| Formula | Space group | System | expt. | Method | Remark | Result |
|---|---|---|---|---|---|---|
| FeNbO2Se2 | Cmmm, orthorhombic | at the lattice parameters of AlNbO2Se2 | - | SCAN | doubtful | density of states within about 0.2 eV of the Fermi energy 0.307 states/eV per atom |
| TiPdZn2 | Fm-3m, cubic | +0.8% strain applied along the [110] axis | - | revPBE | - | density of states within about 0.2 eV of the Fermi energy 0.506 states/eV per atom; mean carrier speed at the Fermi energy 3.114 10⁵ m/s |
| Mn | Fm-3m | at 2 GPa | - | rSCAN | doubtful | density of states within about 0.2 eV of the Fermi energy 1.379 states/eV per atom; mean carrier speed at the Fermi energy 4.150 10⁵ m/s |
| NiFe2 | Fm-3m, cubic | - | - | vdW-DF-C09 | - | density of states within about 0.2 eV of the Fermi energy 1.122 states/eV per atom; mean carrier speed at the Fermi energy 2.567 10⁵ m/s; spin polarization ratio near the Fermi energy -70.99 %; highest spin moment of any atom 2.789 Bohr magnetons |
| BeGeCTe | I2_12_12_1, orthorhombic | - | - | PBE | - | density of states within about 0.2 eV of the Fermi energy 0.145 states/eV per atom |
| WSiAs | P4/nmm, tetragonal | at the lattice parameters of TaSiAs | - | r²SCAN | - | density of states within about 0.2 eV of the Fermi energy 0.482 states/eV per atom |
| alpha-Fe | - | - | shear modulus 82 GPa (α bcc), Young's modulus 200 GPa (α), C11 237 GPa (α, bcc, single crystal, 298 K) | r²SCAN | - | density of states within about 0.2 eV of the Fermi energy 0.750 states/eV per atom; mean carrier speed at the Fermi energy 4.445 10⁵ m/s; spin polarization ratio near the Fermi energy -67.00 %; Hill-averaged shear modulus G_H 66.05 GPa; E_VRH 176.5 GPa; C11 227.3 GPa |
| alpha-Ga | - | - | - | LDA | - | density of states within about 0.2 eV of the Fermi energy 0.215 states/eV per atom; mean carrier speed at the Fermi energy 8.037 10⁵ m/s |